Computed values

| formula | space group | case | theory | remark | result | measured |
|---|---|---|---|---|---|---|
| B2 CsH(110) surface | - | d$_{slab}$ = 15.8 Å | vdW-DF-C09 | - | ionization potential 2.6 eV | - |
| Ag2HgBr2I2 | C2 | - | r²SCAN | - | lattice constant a 8.829 Å; lattice constant b 12.25 Å; lattice constant c 6.313 Å | - |
| K$_{2}$PbSeTe | P$\bar{1}$ | Au substitutional on Pb, 1 of 6 replaced | MACE-MPA-0 (machine-learned potential) | - | substitution energy 0.5 eV | - |
| Ta$_{5}$In | C2/m | Mo substitutional on Ta (site 1 of 3), 1 of 20 replaced | HSE06 | - | substitution energy 0.0 eV | - |
| ScTi$_{2}$Ga$_{4}$ | I4/mmm | neutral antisite Sc on the Ga sublattice, cell size N$_{atoms}$ = 28 | MS-PBEl | - | density of states within about 0.4 eV of the Fermi level 0.786 states/eV per atom | - |
| Sc$_{4}$CSn$_{2}$ | I4/mmm | N substitutional on C, 1 of 5 replaced | SevenNet-0 (machine-learned potential) | - | substitution energy -2.1 eV | - |
| Y$_{4}$S$_{3}$O$_{4}$ | Amm2 | - | PBEsol | - | hole mass (harmonic mean over directions) 0.873 m_e | - |
| IrRh2CoAl4 | R-3m | (10-10) surface, 6.0 Å film | LDA | - | density of states within about 0.2 eV of the Fermi level 0.587 states/eV per atom; spin polarisation near the Fermi level -13.44 %; largest spin moment on one atom 0.620 μB | - |
| Co$_{2}$NiAl | I$\bar{4}$m2 | neutral Ni vacancy, 32-atom supercell, referenced to the pure elements | HSE06 | doubtful: it includes the strain energy of another functional's geometry | defect formation energy 1.3 eV | - |
| LaAuAs(11$\bar{2}$0) surface | P3m1 | d$_{slab}$ = 6.6 Å | PBEsol | - | surface energy 1.0 J/m² | - |
| Cu$_{2}$CdSiS$_{3}$Se(010) surface | Cm | d$_{slab}$ = 3.9 Å | HISS | - | calculated smallest direct gap 3.467 eV | - |
| kyanite (Al$_{2}$SiO$_{5}$) | - | Mg substitutional on Al (site 2 of 4), 1 of 8 replaced | SCAN | - | net spin moment of the cell 1 μB; largest spin moment on one atom 0.120 μB | - |
| Ba$_{2}$LaTaO$_{6}$ | R$\bar{3}$ | neutral antisite La on the Ba sublattice, cell size N$_{atoms}$ = 30 | DD-r2SCANH | - | calculated widest gap near the Fermi level 5.163 eV; largest spin moment on one atom 0.191 μB | - |
| Li$_{2}$CuSbS$_{4}$ | Pc | - | r2SCAN-L | doubtful: it includes the strain energy of another functional's geometry | energy of mixing from Cu3SbS4 and Li3SbS4 in the Pmn21 structure 1.737 meV/atom | - |
| La2Pd4InAl | P-3m1 | - | PET-OMat-S (machine-learned potential) | - | elastic constant C44 25.83 GPa; Poisson's ratio (Hill average) 0.343; longitudinal speed of sound in a polycrystal 3.823 km/s; transverse speed of sound in a polycrystal 1.868 km/s; elastic Debye temperature 223.6 K | - |
| Sc$_{2}$Zn$_{3}$Si | Fmmm | neutral Sc vacancy (next to 2 Sc, 4 Si and 8 Zn), 36-atom supercell, referenced to the pure elements | PBEsol | - | defect formation energy 2.8 eV | - |
| Ga3BN2P2 | P3m1 | (11-20) surface, 5.0 Å film | HSE06 | - | calculated band gap 1.9 eV | - |
| Sr$_{4}$Au$_{3}$Bi | I4/mmm | neutral Au vacancy (8-fold site), 32-atom supercell, referenced to the pure elements | OFR2 | doubtful: it includes the strain energy of another functional's geometry | defect formation energy 1.3 eV | - |
| SrFe$_{2}$P$_{4}$ | I4/mmm | neutral antisite P on the Fe sublattice, 28-atom supercell, referenced to the pure elements | HSE06 | doubtful: it includes the strain energy of another functional's geometry | defect formation energy 1.6 eV | - |
| SiTe | C2 | two-dimensional (2D) nanosheet, thickness of 2 layers | vdW-DF-cx | - | calculated band gap 0.5 eV | bulk SiTe (amorphous): optical gap 1.24 eV (mobility edge to mobility edge transition, pump-probe reflectivity) |
| Ag$_{3}$MnP$_{2}$O$_{8}$ | P$\bar{1}$ | - | PBEsol+U | - | largest spin moment on one atom 3.792 μB | - |
| MgLu$_{2}$TiO$_{6}$ | P2$_{1}$/c | Fe substitutional on Ti, 1 of 4 replaced | HSEsol | - | calculated gap between filled and empty levels 2.278 eV; net spin moment of the cell 4 μB; largest spin moment on one atom 3.368 μB | - |
| RuBC | Amm2 | - | PBEsol | - | elastic Debye temperature 743.8 K | - |
| Ag$_{2}$TeI$_{6}$ | P$\bar{3}$1m | two-dimensional (2D) nanosheet, thickness of 2 layers | r2SCAN+D3(BJ) | - | ionization potential 6.0 eV | - |
| SrFe$_{2}$In$_{3}$ | Cmcm | Cd substitutional on In (8-fold site), 1 of 12 replaced | HSE06 | not the ground state | density of states within about 0.4 eV of the Fermi level 0.328 states/eV per atom; spin polarisation near the Fermi level -18.35 %; net spin moment of the cell 23.32 μB; largest spin moment on one atom 3.145 μB | - |
| Nb$_{6}$VPt | I4/mmm | neutral vanadium vacancy, cell size N$_{atoms}$ = 32 | HSE06 | - | density of states within about 0.4 eV of the Fermi level 0.721 states/eV per atom | - |
| Ge$_{4}$Si$_{3}$ | I$\bar{4}$m2 | neutral antisite Ge on the Si sublattice (site 2 of 3), cell size N$_{atoms}$ = 70 | B3PW91 | - | calculated widest gap near the Fermi level 1.405 eV; calculated gap between filled and empty levels 1.405 eV | - |
| UScS$_{3}$ | Cmcm | - | PBEsol+SOC | - | density of states within about 0.4 eV of the Fermi level 1.087 states/eV per atom; largest spin moment on one atom 1.895 μB; largest orbital moment on one atom, in size 2.830 μB | - |
| WCr$_{2}$(001) surface | I4/mmm | d$_{slab}$ = 8.8 Å | r²SCAN | doubtful | surface energy 2.7 J/m² | - |
| In$_{2}$AlAs$_{2}$Sb(010) surface | Cm | d$_{slab}$ = 10.8 Å | LDA | - | ionization potential 5.0 eV | - |
| NbPd2 | I4/mmm | (110) surface, 4.7 Å film | PBEsol | - | surface energy 1.9 J/m² | - |
| WVO4 | Pmn21 | (010) surface, 9.4 Å film | r2SCAN+rVV10 | doubtful: it includes the strain energy of another functional's geometry | surface energy 1.4 J/m² | - |